crystal & case & theory & remark & d_min(Ti–Si) [angstrom] & maximum bond distance r_max(Ti–Si) [angstrom] \\
\hline
clean (001)-oriented C54 TiSi2 surface & surface Ti atom (bonded to 10 Si; 2.2 Å below the surface's top heavy atom; one of 4 alike) & r2SCAN+rVV10 & the thin slab distorts; the surface is metastable, as it has a lower form & 2.54 & 2.80 \\